Computed values

tetragonal RuMoHf$_{2}$ in P4/mmm, tetragonal | r2SCAN | cell volume per atom 17.4 Å³ per atom
rhombohedral Ga$_{2}$Ir$_{5}$La$_{2}$ in R$\bar{3}$m, rhombohedral | r2SCAN | cell volume per atom 18.1 Å³ per atom